r²SCAN+rVV10 predicts that the reaction Si-Si + HCl → Si-Cl + H-Si of one molecule with one Si-Si bond in amorphous Si:H at 10 at.% H concentration (cell composition H12Si108) (at one 2.37 Å bond picked as typical, with the attacked Si bonded to 4 Si, and the leaving Si to 4 Si at angles of 90°, 96° and 116° to the bond, in the product) (remark: a learned potential made the glass; the molecule splits at another bond first) has a Si(attacked)–Si(leaving) distance of 3.86 angstrom, a d(Si–Cl) between the attacked atom and the Cl from the molecule of 2.13 angstrom, a d(Cl_molecule–H_transferred) of 4.18 angstrom and a distance between the leaving Si and the transferred H of 1.50 angstrom.